First-principles data

* gas-phase reaction Sc(NMe2)3 → Sc(NMe2)2 + NMe2: CCSD(T)//PBE0-D3(BJ) (remark: not checked against measurements) enthalpy of bond dissociation at 298 K 375.5 kJ/mol
* gas-phase reaction Hf(NiPr2)(OMe)3 → Hf(OMe)3 + NiPr2: ωB97M(2)//PBE0-D3(BJ) (remark: not checked against measurements) enthalpy of bond dissociation at 298 K 380.5 kJ/mol
* the gas-phase reaction Pt(MeCp)2 → Pt(MeCp) + MeCp: PBE0-D3(BJ) (remark: not checked against measurements) enthalpy of bond dissociation at 298 K 317.0 kJ/mol, entropy of reaction at 298 K and 1 bar 221 J/(mol K)
* gas-phase reaction In(NH2)2(NMe2) → In(NH2)(NMe2) + NH2: r2SCAN-D4//PBE0-D3(BJ) (remark: not checked against measurements) enthalpy of bond dissociation at 298 K 263.3 kJ/mol
* the gas-phase reaction Mg(CF3)Cl → MgCl + CF3: ωB97M(2)//PBE0-D3(BJ) (remark: not checked against measurements) enthalpy of bond dissociation at 298 K 261.6 kJ/mol
* gas-phase reaction SiCl2(py) → SiCl2 + pyridine, py: pyridine: ωB97M-V//PBE0-D3(BJ) (remark: not checked against measurements) enthalpy of bond dissociation at 298 K 99.0 kJ/mol, reaction free energy at 298 K and 1 bar 50 kJ/mol, reaction free energy at 500 K and 1 bar 16 kJ/mol, reaction free energy at 700 K and 1 bar -18 kJ/mol
* gas-phase reaction BHF2 → BHF + F: ωB97M-V//PBE0-D3(BJ) (remark: not checked against measurements) enthalpy of bond dissociation at 298 K 723.4 kJ/mol, reaction free energy at 298 K and 1 bar 681 kJ/mol, reaction free energy at 500 K and 1 bar 652 kJ/mol, reaction free energy at 700 K and 1 bar 622 kJ/mol
* gas-phase reaction SnCl3(acac) → SnCl3 + acac, acac: acetylacetonato: ωB97M-V//PBE0-D3(BJ) (remark: not checked against measurements) enthalpy of bond dissociation at 298 K 301.6 kJ/mol, reaction free energy at 298 K and 1 bar 242 kJ/mol, reaction free energy at 500 K and 1 bar 199 kJ/mol, reaction free energy at 700 K and 1 bar 158 kJ/mol